Task: estimate the r2SCAN result for ZnSnO2 (C2/m).
Answer: C11 50.0 GPa, C12 47.9 GPa, C13 25.3 GPa, C22 130 GPa, C23 50.1 GPa and C33 91.7 GPa

Q: What does r2SCAN give for AgAs2O6 (C2/m) (remark: elastically unstable)?
A: The C46 is 24.7 GPa.

Q: What does r2SCAN+rVV10 give for Ba<sub>6</sub>SeS<sub>3</sub>Br<sub>2</sub> (C2/m, no. 12)?
A: The C11 is 68.8 GPa, the C12 is 21.8 GPa, the C13 is 32.5 GPa, the C22 is 69.0 GPa, the C23 is 32.5 GPa and the C33 is 57.3 GPa.

Task: estimate the r2SCAN+rVV10 result for C<sub>26</sub>H<sub>22</sub>N<sub>4</sub>O<sub>6</sub> (P-1, no. 2).
Answer: C11 26.1 GPa, C12 13.9 GPa, C13 8.6 GPa, C22 32.4 GPa, C23 14.6 GPa and C33 30.1 GPa